* hydroxylated α-cristobalite SiO₂(101) (single silanols, 4.9 OH/nm²), band of the bend of OH bonded to Ge (one mode per cell) at the reacting site before the step Ge-O-H* + Hf(NMe2)4 → Ge-O-Hf(NMe2)3* + HNMe2 (earlier: GeCl4 binds at O-H and loses Cl as HCl, then H2O replaces the grafted group's Cl with OH, releasing HCl (three times)), 1.6 nm² cell: r²SCAN+rVV10 (remark: such values missed their lab check in r2SCAN+rVV10) harmonic vibrational wavenumber ν̃ 1275 cm-1